formula, symmetry, experiment, theory, r2SCAN electronic dielectric constant
scheelite-type silver perrhenate, -, -, r2SCAN meta-GGA, 4.53
Ga₄SnSb₂Te, "I4̄, #82", -, r2SCAN meta-GGA, 15.93
RbBiSiS₄, "P2₁/c, #14", -, r2SCAN meta-GGA, 5.56
MgZn₄Te₅, "I4̄, #82", -, r2SCAN meta-GGA, 7.14
copper indium telluride, "I4̄2d, #122", electronic permittivity 9.2 (298 K), r2SCAN meta-GGA, 11.99
double perovskite La₂MgSnO₆, -, -, r2SCAN meta-GGA, 4.23
K2NiF4-type dicalcium silicate, -, -, r2SCAN meta-GGA, 3.50
Tl2S5, P212121, -, r2SCAN meta-GGA, 6.73